r2SCAN run on tetragonal MnCoPt3Ni3 [P-4m2] finished: density of states within about 0.2 eV of the Fermi level = 1.180 states/eV per atom, spin polarisation near the Fermi level = 14.15 %, largest spin moment on one atom = 3.611 μB
PBEsol run on orthorhombic CuSn4 [Ccce], uniaxially strained by -3% along [010], zero transverse strain (remark: doubtful) finished: density of states within about 0.2 eV of the Fermi level = 0.445 states/eV per atom
r2SCAN run on tetragonal Pb2CdSeTe2 [I4mm], biaxial ε∥ = +1%, (001) plane (remark: doubtful) finished: density of states within about 0.2 eV of the Fermi level = 0.033 states/eV per atom
LDA run on ZrVSi [P4/nmm] finished: density of states within about 0.2 eV of the Fermi level = 0.486 states/eV per atom